Calculated properties

Ce2AgAuGe2 (P3m1) by WC → net magnetic moment μ 0.3 μ_B/atom
LaRh2O6 (P-31m), (10-10) plane strained biaxially by +2.4%, remaining dimensions unchanged by DFT (PBEsol) → net magnetic moment μ 0.3 μ_B/atom
IrAu5 (C2/m) by N12 → net magnetic moment μ 0.1 μ_B/atom
hcp Co (P63/mmc), spins up-up-down-down by SOGGA → net magnetic moment μ 0.0 μ_B/atom; vs observed: Co (hexagonal, P63/mmc): saturation moment per atom = 1.71 μB (low temperature)
GdSBr (P4/nmm) by hybrid DFT (HSE06) → net magnetic moment μ 2.3 μ_B/atom
Pt5Ni4Co (P4/mmm), +1.8% shear deformation between [110] and [001] by DFT (r2SCAN) → net magnetic moment μ 0.7 μ_B/atom
MoAu3 (Pmmn) by OFR2 → net magnetic moment μ 0.2 μ_B/atom
CeCuPb (P63/mmc) by hybrid DFT (HSE06) → net magnetic moment μ 0.4 μ_B/atom
CrOCl, two-dimensional crystal, uniaxial strain of -1% in the sheet plane, transverse to the shortest primitive vector by DFT (PBEsol) → net magnetic moment μ 1.0 μ_B/atom
Ni3IrPt4 (I4/mmm) by WC → net magnetic moment μ 0.4 μ_B/atom
TiMn2 (Fd-3m), uudd state by DFT (LDA) → net magnetic moment μ 0.0 μ_B/atom
Y2Co3RuGe4 (P-4m2) by PBEsol+SOC (remark: doubtful) → net magnetic moment μ 0.1 μ_B/atom
MnFe8Co3Pd4 (P4mm) by PBEsol+SOC → net magnetic moment μ 1.7 μ_B/atom
CaV2O4 (Fd-3m) by hybrid DFT (HSE06) → net magnetic moment μ 0.6 μ_B/atom
Mn3Ge (I4/mmm) by r²SCAN-L → net magnetic moment μ 0.2 μ_B/atom; vs observed: saturation moment per atom = 0.23 μB (D0_22, 298 K, composition Mn3.4Ge)
MnNiV2O7 (C2), -4.5% uniaxial strain along [001], other dimensions held by DFT (r2SCAN) (remark: not the ground state) → net magnetic moment μ 0.6 μ_B/atom
GdTlS2 (R-3m) by PBEsol+SOC → net magnetic moment μ 1.7 μ_B/atom
Pb2MnTe4 (R-3m) by r²SCAN+rVV10 → net magnetic moment μ 0.5 μ_B/atom
MnGe2 (C2/m) by DFT (r2SCAN) → net magnetic moment μ 0.3 μ_B/atom
ZnMn4Se2Te3 (I-4m2) by DFT (r2SCAN) → net magnetic moment μ 2.0 μ_B/atom
Ba2VO3H (Immm), P = 3 GPa by DFT (r2SCAN) → net magnetic moment μ 0.0 μ_B/atom
VBr3 (C2/m), collinear AFM, moments changing sign from one (100) plane to the next by DFT (r2SCAN) → net magnetic moment μ 0.0 μ_B/atom
MnNi6Zn (P-6m2), -1.2% uniaxial strain along [1-100] by DFT (r2SCAN) → net magnetic moment μ 0.9 μ_B/atom
Ti2Nb2CrN5 (R-3m), R-3m ordering, 14% unlike pairs by DFT (PBEsol) → net magnetic moment μ 0.2 μ_B/atom